Simulation summary

Crystal	Symmetry	System	Functional	Result
Zn$_{4}$S$_{2}$TeSe	P$\bar{4}$m2, tetragonal	superlattice period 1 + 1	PET-OMat-S (machine-learned potential)	polycrystalline shear modulus in the Voigt-Reuss-Hill approximation 27.19 GPa; E$_{VRH}$ 70.31 GPa; second-order elastic constant C$_{11}$ 103.0 GPa; second-order elastic constant C$_{12}$ 22.92 GPa; second-order elastic constant C$_{13}$ 44.87 GPa; second-order elastic constant C$_{33}$ 78.31 GPa
HfZrW2N4	P-3m1	1 + 1 superlattice	SevenNet-0 (machine-learned potential)	polycrystalline shear modulus in the Voigt-Reuss-Hill approximation 98.67 GPa; E$_{VRH}$ 272.7 GPa; second-order elastic constant C$_{11}$ 526.8 GPa; second-order elastic constant C$_{12}$ 325.7 GPa; second-order elastic constant C$_{13}$ 271.3 GPa; second-order elastic constant C$_{33}$ 682.2 GPa
MgCdSeS	Pc	2 + 2 superlattice	PET-OMAD-S (machine-learned potential)	polycrystalline shear modulus in the Voigt-Reuss-Hill approximation 14.83 GPa; E$_{VRH}$ 40.68 GPa
Li$_{4}$Cu$_{2}$GeSb	P$\bar{4}$m2, tetragonal	superlattice period 1 + 1	MACE-MPA-0 (machine-learned potential)	polycrystalline shear modulus in the Voigt-Reuss-Hill approximation 38.81 GPa; E$_{VRH}$ 95.01 GPa; Poisson's ratio (Voigt–Reuss–Hill average) 0.224; polycrystalline longitudinal elastic wave velocity v$_{l}$ 4.686 km/s; transverse wave speed c$_{T}$ in a polycrystalline solid 2.795 km/s; elastic-constant Debye temperature T$_{D}$ 376.9 K